Computed values

DFT-PBE predicts that Ge<sub>5</sub>Si [P3m1] has a lattice parameter a of 4.041 Å, a lattice parameter c of 9.886 Å, a D<sub>calc</sub> of 4.647 g/cm³, an average nearest-neighbor distance of 2.460 Å, a minimum first-shell coordination distance d<sub>min</sub> of Si of 2.431 Å and a maximum first-shell Si–neighbour separation r<sub>max</sub> of 2.460 Å.
PBE+D3(BJ) gives 3R-MoSSe [R3m] a lattice parameter a of 3.215 Å, a lattice parameter c of 18.37 Å, a D<sub>calc</sub> of 6.271 g/cm³ and an average nearest-neighbor distance of 2.443 Å.
DFT-r2SCAN predicts that Hf<sub>3</sub>Ti<sub>2</sub>MoN<sub>6</sub> [Pm] ((010) biaxial strain, ε = -2.4%) has a lattice parameter a of 5.318 Å, a unit cell dimension b of 3.170 Å, a lattice parameter c of 7.362 Å, a D<sub>calc</sub> of 10.85 g/cm³, an average nearest-neighbor distance of 2.118 Å and a minimum first-shell coordination distance d<sub>min</sub> of N of 2.003 Å.
PBE+U predicts that AgCdMnF6 [C2/c] has a lattice parameter a of 5.812 Å, a unit cell dimension b of 9.794 Å, a lattice parameter c of 9.400 Å and a conventional-cell β of 92.10 deg.
PBE+D3(BJ) gives VWS₂Se₂ [No. 156] (P = 1.5 GPa) a lattice parameter a of 3.199 Å, a lattice parameter c of 12.02 Å, a D<sub>calc</sub> of 7.121 g/cm³, an average nearest-neighbor distance of 2.412 Å and a ⟨d<sub>NN</sub>⟩ (W site, 6-fold coordination) of 2.465 Å.
DFT-PBEsol predicts that zinc silicon nitride [P3m1] ((0001) biaxial strain, ε = +3.6%) has a lattice parameter a of 3.153 Å, a lattice parameter c of 5.127 Å, a D<sub>calc</sub> of 4.569 g/cm³, an average nearest-neighbor distance of 1.805 Å, a minimum first-shell coordination distance d<sub>min</sub> of N of 1.666 Å and a maximum first-shell N–neighbour separation r<sub>max</sub> of 2.096 Å.
DFT-PBEsol gives Hf<sub>4</sub>AlSiC<sub>2</sub> [Pm] (P = 20 GPa) a lattice parameter a of 4.858 Å, a unit cell dimension b of 3.143 Å, a lattice parameter c of 7.372 Å, a D<sub>calc</sub> of 11.83 g/cm³, an average nearest-neighbor distance of 2.232 Å and an average first-shell bond length around the Hf site of 2.262 Å.
PBE+U gives Bi3Mn2FeO9 [C2/m] a lattice parameter a of 17.75 Å, a unit cell dimension b of 7.996 Å, a lattice parameter c of 5.597 Å and a conventional-cell β of 106.7 deg.